Computed values

Formula & Space group & Method & Result \\
\hline
trigonal BaCePt₂As₂ & P-3m1 & r2SCAN & states at Fermi level with spin-orbit coupling 0.85 per eV per atom \\
monoclinic TiTeS & P2₁/m & r2SCAN+rVV10 & states at Fermi level with spin-orbit coupling 0.24 per eV per atom \\
monoclinic Y₂Pd₂Sn & C2/c & r2SCAN & states at Fermi level with spin-orbit coupling 0.41 per eV per atom \\
monoclinic KNiUS₄ & P2₁/m & r2SCAN & states at Fermi level with spin-orbit coupling 0.24 per eV per atom \\
monoclinic La₃IrIn & P2₁/m & r2SCAN & states at Fermi level with spin-orbit coupling 0.80 per eV per atom \\
orthorhombic PdPt₅Ga₂ & Pbam & r2SCAN & states at Fermi level with spin-orbit coupling 0.65 per eV per atom \\
tetragonal Ba₂Cu₄GeSb₃ & P-4m2 & r2SCAN & states at Fermi level with spin-orbit coupling 0.33 per eV per atom \\
NbPd6Sb & P4/mmm & r2SCAN & states at Fermi level with spin-orbit coupling 0.61 per eV per atom \\
Ti2Ir2Cu2GaAl & P-4m2 & r2SCAN & states at Fermi level with spin-orbit coupling 0.83 per eV per atom \\
tetragonal HfTi₂Ru & P4/mmm & r2SCAN & states at Fermi level with spin-orbit coupling 0.96 per eV per atom; cohesive energy with spin-orbit coupling 5.72 eV/atom \\
rhombohedral Ir₃AuBi₈ & R-3 & r2SCAN+rVV10 & states at Fermi level with spin-orbit coupling 0.71 per eV per atom \\
monoclinic Mg₂MnTaN₄ & P2/m & r2SCAN & states at Fermi level with spin-orbit coupling 0.16 per eV per atom; cohesive energy with spin-orbit coupling 5.24 eV/atom \\
monoclinic Ba₃In₂Sn₂ & C2/m & r2SCAN & states at Fermi level with spin-orbit coupling 0.52 per eV per atom \\
Sr6PtBi2 & P-62m & r2SCAN+rVV10 & states at Fermi level with spin-orbit coupling 0.29 per eV per atom \\
BaNiRhSb2 & I-4m2 & r2SCAN & states at Fermi level with spin-orbit coupling 0.75 per eV per atom \\
monoclinic Y₂ScHfN₄ & P2/m & r2SCAN & states at Fermi level with spin-orbit coupling 0.14 per eV per atom; cohesive energy with spin-orbit coupling 6.70 eV/atom \\